Calculations on GeAsSe [Pnna] with an optimally tuned hybrid (PBE-based, with a spin-orbit correction) yield a calculated E_g^dir − E_g (optimally tuned hybrid) of 0.12 eV.

Calculations on AlSr₂O₃Br [P4/nmm] with r2SCAN yield an average volume per atom of 16.5 Å³ per atom.

Calculations on yttrium tin selenide (Y₂SnSe) [Cmcm] with r2SCAN yield a heat of formation of -1.43 eV/atom.

Calculations on Ga2TeS2 [Cc] with r2SCAN yield a heat of formation of -0.62 eV/atom.

Calculations on the (310) face of zirconium selenide (Zr₂Se) [Pnnm] with r2SCAN yield a surface energy of 1.36 J m⁻².

Calculations on CeCoAl₄ intermetallic [Pmma] with PBEsol yield a G of 69 GPa and a Young's modulus of 167 GPa.

With r2SCAN, we obtain for the (101) face of potassium copper sulfide (KCu₄S₃) [P4/mmm] a surface energy of 0.36 J m⁻².

With HSE06, we obtain for thallium calcium selenide (Tl₂CaSe₂) [Ibam] a calculated min. direct gap of 1.65 eV and a bandgap calculated with spin–orbit coupling (SOC) of 1.46 eV.

Calculations on Ga₃CuP₂Se₂ [P4̄m2] (gap: HSE06, wavelength: 589, thickness: 500) with r2SCAN with independent particles and HSE06's gap yield a polarization anisotropy of the absorption onset of 0.31 eV, an abs. coeff. (589 nm) of 3.34 per μm, a photovoltaic efficiency limit for an absorber thickness of 500 nm of 27.0 % and an electronic contribution to the relative permittivity at the independent-particle level of 8.33.

Calculations on CuGa2SbTe2 [I-4m2] with r2SCAN yield a heat of formation of -0.30 eV/atom.

With optB86b-vdW, we obtain for bismuth indium sulfide (Bi₃InS₆) [R3m] a heat of formation of -0.45 eV/atom.

Calculations on the (103) face of potassium silver telluride (KAg₂Te₂) [I4/mmm] with r2SCAN+rVV10 yield a surface energy of 0.35 J m⁻².

Calculations on the (101) face of thallium indium iodide (TlIn₂I₃) [P2₁/m] with r2SCAN+rVV10 yield an adsorption energy of CO calculated with this run's functional of -0.203 eV and an intramolecular bond distance in adsorbed CO of 1.129 Å.

With r2SCAN+rVV10, we obtain for ordered ZnTe₀.₅S₀.₅ [I4̄2d] a G of 30 GPa and a Young's modulus of 78 GPa.

With r2SCAN, we obtain for La₃Cu₃Bi₄ intermetallic [I4̄3d] a density of 9.36 g/cm3 and an energy of cohesion of 4.02 eV/atom.

Calculations on Fe₅SiB₂ [I4/mcm] with r2SCAN yield a ΔE for the lowest-energy site swap of two unlike atoms of 1.48 eV.

With r2SCAN+rVV10, we obtain for an interstitial boron atom (Bᵢ) in bismuth indium telluride (BiIn₂Te₃) [Immm] an E_bind (single B interstitial) of -2.08 eV, a volume change on inserting one B atom of 12.3 Å³ and a Δμ_tot of the cell upon incorporation of a single B atom of 0.00 Bohr magnetons.

With r2SCAN, we obtain for lutetium copper oxide (LuCuO₂) [R3̄m] a density of 7.76 g/cm3 and an energy of cohesion of 6.05 eV/atom.

With r2SCAN, we obtain for lutetium manganese phosphide (Lu₂Mn₁₂P₇) [P6̄] a G of 79 GPa and a Young's modulus of 183 GPa.

Calculations on Ti₄Fe intermetallic [I4/m] with r2SCAN yield a heat of formation of -0.05 eV/atom.

Calculations on CaMn4O8 [P-1] with HSE06 yield a calculated band gap of 2.23 eV.

With r2SCAN, we obtain for an interstitial magnesium atom (Mgᵢ) in palladium aluminum silicide (Pd₅Al₂Si) [Pbam] (remark: with one Al atom pushed out of its site) an intercalation voltage for one added Mg atom of -0.66 V and a volume change on inserting one Mg atom of 27.1 Å³.

With r2SCAN, we obtain for BaAgBi intermetallic [P6₃/mmc] a heat of formation of -0.80 eV/atom.

Calculations on UIrGe2 [Immm] with r2SCAN yield a density of 12.40 g/cm3, an E_hull (compound itself excluded from the hull) of -63 meV atom⁻¹, an energy of cohesion of 5.73 eV/atom and a density of states at the Fermi energy of 0.60 per eV per atom.